We ran MS2 on vacancy-ordered double perovskite cesium tin(IV) bromide (space group No. 225) (remark: doubtful: it includes the strain energy of another functional's geometry) and found that its formation enthalpy is -1.44 eV/atom.

When a sheet of TaS2 is calculated with PBE+D3(BJ), the formation enthalpy is -1.06 eV/atom.

We ran PBE on CoNiSi$_4$ (space group No. 123) and found that its formation enthalpy is -0.45 eV/atom.

When defect chalcopyrite mercury thiogallate is calculated with PBEsol, the formation enthalpy is -0.58 eV/atom.

We ran PET-OMAD-S (machine-learned potential) on Ag$_2$AlGaSe$_4$ (space group No. 82) and found that its formation enthalpy is -0.49 eV/atom.

We ran PET-MAD-S 1.6 (machine-learned potential) on Y2AlGaN4 (space group P3m1) (1 + 1 superlattice) and found that its formation enthalpy is -1.23 eV/atom.

When Na$_2$NbO$_6$Ta (space group No. 146) is calculated with MS2 (remark: doubtful: it includes the strain energy of another functional's geometry), the formation enthalpy is -2.71 eV/atom.

When AlAs$_2$P$_2$Sb$_3$ (space group No. 25) (1:1 superlattice) is calculated with MACE-MPA-0 (machine-learned potential), the formation enthalpy is 0.00 eV/atom.

When Al$_2$PSb (space group No. 160) is calculated with PBE, the formation enthalpy is -0.31 eV/atom.

We ran PET-OMat-S (machine-learned potential) on cubic CsPbCl3 (space group Pm-3m) and found that its formation enthalpy is -1.70 eV/atom.

When As$_2$CoMnP$_2$ (space group No. 10) (1:1 superlattice) is calculated with PBEsol, the formation enthalpy is -0.42 eV/atom.

When In6As4SbP (space group P3m1) (1 + 1 superlattice) is calculated with PBEsol, the formation enthalpy is -0.16 eV/atom.